When LaYC4 (Cmmm) is calculated with MACE-MPA-0 (machine-learned potential), the highest Γ-point phonon frequency of the simulation cell is 1696 cm^-1 and the excess enthalpy over a mechanical mixture of I4/mmm YC2 and I4/mmm LaC2 is 43.30 meV atom⁻¹.
We ran HSE06 on Cs2K2Mg4Sb3As (I4mm) and found that its highest Γ-point phonon frequency of the simulation cell is 286.4 cm^-1 and its excess enthalpy over a mechanical mixture of P4mm CsKMg2Sb2 and P4mm CsKMg2As2 is 10.14 meV atom⁻¹.
We ran r²SCAN on NaAlH4 (sodium tetrahydroaluminate) (Cmcm) and found that its highest Γ-point phonon frequency of the simulation cell is 1873 cm^-1.
We ran r²SCAN on Zn6SeO5 (P31m) and found that its highest Γ-point phonon frequency of the simulation cell is 527.1 cm^-1 and its excess enthalpy over a mechanical mixture of P63mc ZnO and P63mc ZnSe is 67.20 meV atom⁻¹.
We ran SevenNet-l3i5 (machine-learned potential) on Fe1 O1 Sr3 (Pm-3m) and found that its highest Γ-point phonon frequency of the simulation cell is 266.2 cm^-1.
When Bi4 Cd2 Si1 Sn1 (I-4) is calculated with MACE-MPA-0 (machine-learned potential), the highest Γ-point phonon frequency of the simulation cell is 250.6 cm^-1.
We ran HSE06 on Cu1 Lu1 S1 Se2 Sr1 (Cmc21) and found that its highest Γ-point phonon frequency of the simulation cell is 267.8 cm^-1 and its excess enthalpy over a mechanical mixture of Cmcm SrLuCuSe3 and Cmcm SrLuCuS3 is 7.644 meV atom⁻¹.
When CuGaSe2 (CGSe) (I-42m) is calculated with PBEsol, the highest Γ-point phonon frequency of the simulation cell is 321.5 cm^-1.
When Co1 Pt1 Si4 (P4/mmm) is calculated with PET-OMat-S (machine-learned potential), the highest Γ-point phonon frequency of the simulation cell is 410.9 cm^-1.
We ran r2SCAN+rVV10 on GeSe (germanium(II) selenide) (Pmmn) and found that its highest Γ-point phonon frequency of the simulation cell is 150.5 cm^-1.
When Se3 Sn2 Sr1 (Immm) is calculated with PBEsol, the highest Γ-point phonon frequency of the simulation cell is 174.7 cm^-1.
When ordered Mo0.75W0.25O3 (P4) is calculated with r²SCAN, the highest Γ-point phonon frequency of the simulation cell is 1046 cm^-1.
We ran HSE06 on Ba1 Cl3 Cs1 (P4/mbm) and found that its highest Γ-point phonon frequency of the simulation cell is 212.6 cm^-1.
We ran r²SCAN on Al2 Li2 S3 Se1 (C2) and found that its highest Γ-point phonon frequency of the simulation cell is 435.4 cm^-1.
We ran PBEsol on Li1 P3 Si2 (Imm2) and found that its highest Γ-point phonon frequency of the simulation cell is 519.4 cm^-1.
When Bi2 In3 P2 Tl1 (C2) is calculated with PBEsol, the highest Γ-point phonon frequency of the simulation cell is 298.5 cm^-1 and the excess enthalpy over a mechanical mixture of I-42d In2PBi and I-42d Tl2PBi is 2.21 meV atom⁻¹.